First-principles data

compound & symmetry & system & method & remark & result \\
\hline
one CO2 molecule on free-standing monolayer h-BN with a triangular nine-atom hole (six B and three N) whose 9 rim atoms each carry one H & - & - & r²SCAN+rVV10 & r2SCAN+rVV10 missed its lab check on the few such cases measured; only a gas that has settled in a well meets a barrier & E_TS − E_sheet − E_gas for permeation -0.10 eV \\
Si(001)-(2×1) with all other surface sites capped by Cl & - & reaction GeH4(g) → GeH3* + H* (dissociative adsorption) at the two atoms of one dimer (bare Si and bare Si), 2.36 nm² supercell & rev-vdW-DF2//r²SCAN+rVV10 & not checked against measurements & E_ads before reaction (negative = bound) -0.58 eV; reaction energy from separated reactants to product -2.32 eV \\
a-InGaZnO4 cooled at a rate of 270 × 10¹² K/s & - & In atom (bonded to 6 O at 2.05 to 2.32 Å), defect-free, melt-quenched sample 6 & r²SCAN with semicore states & such values missed their lab check, which had only other elements; a learned potential made the glass & C_Q(¹¹⁵In) 184 MHz \\
zinc-blende Si0.5Ge0.5 & F-43m & P substituting for Si complexed with H at an interstitial site, an ordered alloy, charge +1, spin 1/2, about C3v symmetry, nucleus: Ge with 1 H at 1.85 Å and 3 Si at 2.36 Å, with the most spin & hybrid DFT (HSE06) & this charge is never the stable one & N↑ − N↓ in the atom's Voronoi cell 0.311 electrons; s contribution to the site's PAW-sphere spin magnetisation 0.017 electrons; p contribution to the site's PAW-sphere spin magnetisation 0.221 electrons \\
aqueous complex formation ([Mg(H2O)6]^2+ + C2O4^2- = [Mg(C2O4)(H2O)4] + 2 H2O) & - & ligand, in any protonation state: oxalate & ωB97M-V/SMD//B3LYP-D4 with no outer waters & this method missed its lab check; the method's mean absolute error on like measurements is 8.1 log units & log10 K_assoc at T = 25 °C 12.3; standard Gibbs free energy change for the reaction at 25 °C -70.0 kJ/mol \\
gaseous Ru(CH3C(CH2)CHC(CH2)CH2)(EtCp) & - & - & ωB97M-V//ωB97X-D3(BJ) & - & ground-state spin multiplicity 2 \\
reaction Rh(acac)(cod)* → Rh(cod)* + acac* on Rh(111) precovered with 5.1 H per nm² & - & 1.57 nm² cell, acac: acetylacetonate, cod: 1,5-cyclooctadiene & RPBE//rev-vdW-DF2 & DFT didn't follow the whole path; an earlier saddle may be higher; the reactant is unbound in this method, so this means little & activation energy (E_a) relative to the adsorbed reactant state 0.24 eV \\
AlCl3 on AlN(0001) with F:top-Al = 3:4 & - & molecular adsorption, coverage 1.00 nm⁻² & RPBE-D3//r²SCAN+rVV10 & not checked against measurements; partly dissociated, with a bond stretched by over 18%; the slab has an unscreened polarization field; counts from the monomer, though the vapour can be largely dimers; at best metastable, as a reacted form is lower in r2SCAN+rVV10; a bond of the surface opens & adsorbate binding energy E_b (more negative = stronger binding) -3.12 eV \\
CH3CH(CH2)NC(CH2)N on Ni/Si-terminated NiSi(111) & - & - & r²SCAN+rVV10//rev-vdW-DF2 & the same calculation in rev-vdW-DF2 missed its lab check & formation energy taking CH4(g), NH3(g) and H2(g) as reference states 4.01 eV \\
wurtzite GaN alloyed with Gd at 16.7% of the cation sites & - & 0 GPa, Ga40Gd8N48 quasirandom supercell, single configuration & r²SCAN+rVV10 & - & V per cation 24.69 Å³; c-to-a ratio 1.601; mean u parameter 0.3814 \\
gaseous InCl2(OSiMe3) & - & name: dichloro(trimethylsiloxo)indium & ωB97X-D3(BJ) & - & charge on the In atom from Hirshfeld population analysis (HPA) 0.73 e; Hirshfeld charge on each Cl atom -0.23 e; Hirshfeld charge on the trimethylsiloxo ligand -0.27 e \\
pristine Co(0001) & - & ordered monolayer of the alkyne C6H10 (R-C≡CH → RCC* + ½ H2, R = butyl) & r²SCAN+rVV10 on rev-vdW-DF2 geometries & this kind of calculation missed its lab check & grafting density σ with minimum energy per molecule (σ = 3.81, 4.76 or 5.44) 3.81 molecules/nm² \\